Task: estimate the r²SCAN on r²SCAN+rVV10 geometries result for a Zr atom (bonded to 4 N, and to O and Ru of the surface) of intact adsorbed Zr(NMe2)4 on Ru(0001) surface with a 1/4 ML p(2×2) oxygen adlayer in hcp hollow sites (coverage 0.99 × 10¹⁴ cm⁻²).
Answer: net Bader charge of the zirconium atom in the ground state 2.33 e, final-state Bader charge of Zr, including the core-hole charge 2.13 e and change in adsorbate Bader electron population from the ground state to the core-hole state (overestimates electron transfer) 0.89

Q: What does HISS give for the Hf-vacancy pair (Hf(Si)–V(O)) in low quartz (silica) (total magnetic moment 0 μB for q = 0 and 1 μB for q = -1) (remark: the same atoms are lower as another defect; this method missed its lab check)?
A: The acceptor level (0/-) above Ev is 7.84 eV and the acceptor level (0/-) below Ec is 1.13 eV.

Task: estimate the HSE06 on r²SCAN+rVV10 geometries result for Ca-doped m-Hf0.5Zr0.5O2 (P21/c), 6.25 cat% Ca, with 3.12% compensating O vacancies (Hf15Zr15Ca2O62 SQS supercell, one configuration, matched to the polar phase's (111) plane at 0% biaxial strain, own lowest-energy orientation) (remark: not checked against measurements; the monoclinic phase is strongly distorted).
Answer: calculated electronic band gap (counting any defect levels) 5.25 eV

Q: What does hybrid DFT (HSE06) give for a C atom occupying an O lattice site in baddeleyite-type hafnia (O site surrounded by 3 Hf atoms averaging 2.08 Å away, m_tot(q = +5) = 1 μB, m_tot(q = +4) = 0 μB) (remark: it has rearranged away from the named sites; one charge is never the lowest (negative U); one vibration describes it poorly; the host also self-traps holes; from an extrapolated curve; such barriers missed their lab check, and real ones can be far lower)?
A: The Marcus hole-capture barrier, q = +4 is 0.17 eV.